Computed values

compound; symmetry; case; theory; remark; result
anatase TiO₂; -; yttrium substitutional on titanium, net magnetization 1 μB (q = 0), 0 μB (q = -1); HSE06 + one-dimensional multiphonon theory; "the same atoms are lower as another defect; the host also self-traps holes; from an extrapolated curve; near or past the s-wave limit, so it only shows fast capture; such values missed their lab check badly, and real capture can be far faster"; "direct multiphonon capture cross-section at 300 K (hole capture at charge -1) 1.7e-14 cm²; direct multiphonon capture cross-section at 150 K (hole capture at charge -1) 3.1e-14 cm²; direct multiphonon capture cross-section at 450 K (hole capture at charge -1) 1.2e-14 cm²; direct multiphonon capture coefficient at 300 K (hole capture at charge -1) 1.7e-07 cm³/s; activation energy of the capture cross-section near 300 K (hole capture at charge -1) -0.02 eV"
Co; Fm3̄m; Br–vacancy complex, FM, Br coordinated by 12 Co; PBEsol on rescaled RPBE geometries; "not checked against measurements; the small cell strains the interstitial, raising its energy"; "binding energy of interstitial Br to the vacancy (positive if they attract, without zero-point energy) 5.35 eV; binding energy of interstitial Br to the vacancy (positive if they attract, with zero-point energy from RPBE) 5.38 eV"
atomic H adsorbed on Al-terminated γ-TiAl(110) precovered with 4.4 N(CH3)2 per nm²; -; lateral cell area: 1.37 nm²; r2SCAN+rVV10//rev-vdW-DF2; "the same calculation in rev-vdW-DF2 missed its lab check on clean surfaces; the slab's lower magnetic state isn't used"; "formation energy (against H2(g)) -0.90 eV; change in adsorption energy from the clean surface (positive if weaker) -0.26 eV"
hydroxylated monoclinic ZrO2(-111), with 4.5 bridging OH per nm²; -; band of the O-H stretch of OH bonded to two Zr (one mode per cell) at the reacting site after the step O-H* + HfCl4 → O-HfCl3* + HCl, 1.3 nm² cell; r2SCAN+rVV10; the product may have lower forms; "mean length of the stretching bonds 0.968 Å; Cartesian force constant between the bond's two atoms (along the bond) 47.2 eV/Å²"
Si dangling bond (backed by two O and one Si) with added Br near the interface of SiO2 on Si0.75Ge0.25(110) strained to Si; -; 1.4 angstroms inside the SiO₂ (amorphous) from interface 1; hybrid DFT (HSE06); "one site in one model; the site was built around H, so may be tight; a lower structure may be missing; not checked against measurements"; "binding energy (positive if bound) relative to a free Br atom (charge 0 before and after) 3.14 eV; binding energy (positive if bound) relative to a free Br atom (Fermi level at the VBM of Si0.75Ge0.25) 2.79 eV; binding energy (positive if bound) relative to a free Br atom (Fermi level at mid-gap of Si0.75Ge0.25) 3.14 eV; binding energy (positive if bound) relative to a free Br atom (Fermi level at the CBM of Si0.75Ge0.25) 3.14 eV"
zinc-blende InAs; F4̄3m; manganese substitutional on indium, charge state -1, 5 unpaired electrons, free-carrier scattering neglected; r2SCAN + T-matrix and Boltzmann transport; "this method missed its lab check on dopants that give free carriers; the defect's scattering is probably a little low; leaves out scattering by the defect's spin or reorientation; the change in the bonds probably reaches beyond the atoms calculated; the host's gap nearly or wholly closes in this functional"; "threshold defect concentration (lowering the lattice thermal conductivity at 300 K by 10%) 2.8e+19 cm⁻³; threshold defect concentration (lowering the lattice thermal conductivity at 300 K by 50%) 4.6e+20 cm⁻³"
gas-phase abstraction SiH(N(CH3)2)3 + CH3 → Si(N(CH3)2)3 + CH4; -; -; ωB97X-D3(BJ); -; "reaction entropy at 298 K and 1 bar 11.2 J/(mol K); zero-point contribution to the reaction enthalpy 14.3 kJ/mol"
bare C54-TiSi2(001); -; "C atom (in C3H8N; bonded to 3 H and C) of reacted Ti(NEtMe)4 (split into C9H24N3Ti (on Si and Ti) and C3H8N (on Ti)), coverage 0.64 per nm²"; r2SCAN ΔSCF on r2SCAN+rVV10 geometries; "not checked against measurements; the thin slab distorts; the surface is metastable, as it has a lower form; other products may be lower"; "core-level C 1s binding-energy shift (relative to C bonded to 3 H and C in gaseous Ti(NEtMe)4, after adding the adsorbate-free surface's work function) -1.34 eV; initial-state part of the C 1s shift (relative to C bonded to 3 H and C in gaseous Ti(NEtMe)4, after adding the adsorbate-free surface's work function) 0.47 eV; final-state (screening) part of the C 1s shift (relative to C bonded to 3 H and C in gaseous Ti(NEtMe)4, after adding the adsorbate-free surface's work function) -1.81 eV"
Hf0.5Zr0.5O2/SiO2 on Si(001); -; "Hf atom (bonded to 1 H at 1.82 Å and 5 O at 1.95 to 2.69 Å; bonded to the added H; 2.6 Å into the amorphous Hf0.5Zr0.5O2 from the SiO2/Hf0.5Zr0.5O2 interface nearest the channel's lower face) at interstitial H (charge -1; 1.6 Å into the amorphous Hf0.5Zr0.5O2 from the SiO2/Hf0.5Zr0.5O2 interface nearest the channel's lower face) in a stack"; HSE06 ΔSCF; "atoms' shifts narrowly missed their lab check; one small model of the interface; includes a wider rearrangement of the stack; without the defect, a final state kept from drawing electrons into an empty level; a final state kept from drawing electrons into an empty level; the frozen core made Hf's shifts 21% too large in test molecules"; core-level Hf 4f binding-energy shift (relative to the same atom without the defect) -0.70 eV
hydroxylated tetragonal SrTiO₃(001) (SrO termination, reconstructed) with Sr-Sr bridging OH and lattice OH, after adsorbing 5.0 HCl per nm²; -; A = 1.21 nm² per surface cell; RPBE//r2SCAN+rVV10; a rebuilt layer, which a real surface needn't reach; shift of the vacuum level from the unmodified surface (against the potential deep in the slab) 1.48 eV
conversion of adsorbed CH₃C(N)NCH₂O and adsorbed oxygen into adsorbed CH₃C(N)NCHO and adsorbed OH on Cu(111); -; -; r2SCAN+rVV10//rev-vdW-DF2; the same calculation in rev-vdW-DF2 missed its lab check; activation barrier from the separately adsorbed reactants 1.05 eV
otherwise clean (112̄0)-oriented InN surface; -; "reaction NH3(g) + Cl* → NH2* + HCl(g) (exchange with a surface group; the molecule's H atom bonds to the surface group's Cl atom, and the rest of the molecule stays on the surface) at a surface In atom, neighbouring N site occupied by H, cell area 1.40 nm²"; rev-vdW-DF2//r2SCAN+rVV10; "not checked against measurements; no saddle was found; the reference surface relaxed to a lower form; the surface rearranged as it relaxed"; activation barrier (from the adsorbed state) 2.78 eV
an N dangling bond (backed by two Si) with S in place of the N near the interface of Si2N2O on Si(001); -; 0.4 Å into the amorphous Si2N2O from interface 1; DFT (r2SCAN); "one site in one model; one charge is only metastable; a nearby site is lower; a lower state of another sort isn't counted; includes a wider rearrangement of the stack; its depth differs with its charge; the same calculation in HSE06 missed its lab check"; transition level above valence band of Si (+1/0) -1.15 eV
hydroxylated m-HfO₂(1̄11) with 2.3 terminal and 2.3 bridging OH groups per nm²; -; "band of the symmetric C-H stretch of CH3 bonded to C (mixed with the symmetric C-H stretch of CH2 bonded to two C; one mode per cell) at the reacting site after the step O-H* + Si(nPr)Cl3 → O-Si(nPr)Cl2* + HCl, A_cell = 1.3 nm²"; DFT-PBEsol; "not checked against measurements; the product may have lower forms"; infrared intensity (per cell, field normal to the surface) 20 km/mol
α-cristobalite SiO₂(101) surface with 4.9 single silanol groups/nm²; -; "reaction O-Ga(NMe2)2* + NH3 → O-Ga(NH2)(NMe2)* + HNMe2 (co-reactant's ligand exchange; following O-H* + Ga(NMe2)3 → O-Ga(NMe2)2* + HNMe2; the grafted Ga is bonded to one O and one OH of the surface), lateral cell size 1.63 nm²"; HSE06-D3(BJ)//r2SCAN+rVV10; the saddle covers only a later part of the step; calculated gap of the thin slab with its surface states (at the transition state) 4.70 eV
4H-SiC(0001), with one OH on each top Si atom; -; "band of the antisymmetric C-H stretch of CH3 bonded to N (the higher in wavenumber of 2 such; 4 modes per cell) at the reacting site after the step O-H* + Hf(NMe2)4 → O-Hf(NMe2)3* + HNMe2, 1.0 nm² cell"; rev-vdW-DF2; "an idealized termination; the product may have lower forms"; harmonic wavenumber (intensity-weighted mean) 2996 cm-1